K<sub>2</sub>Ti(IO<sub>3</sub>)<sub>6</sub> in R-3, #148, temperature: 600 K | r2SCAN | median free path (heat carriers): 4.9 nm | median speed (heat carriers): 1.9 km/s | median lifetime (heat carriers): 2.3 ps
AlTaO<sub>4</sub> in I4<sub>1</sub>md, #109, temperature: 600 K | r2SCAN | median free path (heat carriers): 12 nm | median speed (heat carriers): 3.0 km/s | median lifetime (heat carriers): 3.8 ps
GeP in R3m, #160, temperature: 300 K | r2SCAN+rVV10 | median free path (heat carriers): 180 nm | median speed (heat carriers): 3.1 km/s | median lifetime (heat carriers): 52 ps
NaLi<sub>2</sub>AsO<sub>4</sub> in Pmn2<sub>1</sub>, #31, temperature: 600 K | r2SCAN | median free path (heat carriers): 11 nm | median speed (heat carriers): 3.3 km/s | median lifetime (heat carriers): 3.6 ps
delafossite AgInO<sub>2</sub> in R-3m, #166, temperature: 300 K | r2SCAN | median free path (heat carriers): 66 nm | median speed (heat carriers): 2.9 km/s | median lifetime (heat carriers): 22 ps
GaSiAsSe in P3m1, #156, temperature: 300 K | r2SCAN+rVV10 | median free path (heat carriers): 150 nm | median speed (heat carriers): 2.5 km/s | median lifetime (heat carriers): 48 ps
Sr<sub>2</sub>Cu<sub>2</sub>TeO<sub>6</sub>Br<sub>2</sub> in P2<sub>1</sub>/c, #14, temperature: 600 K | r2SCAN | median free path (heat carriers): 2.3 nm | median speed (heat carriers): 2.0 km/s | median lifetime (heat carriers): 1.4 ps
Ba2MnO4 in I4/mmm, at 600 K | r2SCAN+U | median free path (heat carriers): 8.3 nm | median speed (heat carriers): 2.8 km/s | median lifetime (heat carriers): 2.5 ps
Fe<sub>2</sub>TiO<sub>5</sub> in C2/c, #15, temperature: 300 K | r2SCAN+U | median free path (heat carriers): 22 nm | median speed (heat carriers): 3.7 km/s | median lifetime (heat carriers): 5.5 ps
BiCuS in P1, #1, temperature: 300 K | r2SCAN | median free path (heat carriers): 4.2 nm | median speed (heat carriers): 1.4 km/s | median lifetime (heat carriers): 3.2 ps
Ta2O5 in Cmcm, at 300 K | r2SCAN | median free path (heat carriers): 36 nm | median speed (heat carriers): 2.6 km/s | median lifetime (heat carriers): 12 ps
Ba5SeS4 in Immm, at 300 K | r2SCAN+rVV10 | median free path (heat carriers): 72 nm | median speed (heat carriers): 1.9 km/s | median lifetime (heat carriers): 30 ps